First-principles data

hexagonal Ni2Sn (P63/mmc) by DFT-r2SCAN -> volume per atom 13.6 A^3/atom
Mn5S8 (C2/m) by DFT-r2SCAN -> volume per atom 18.3 A^3/atom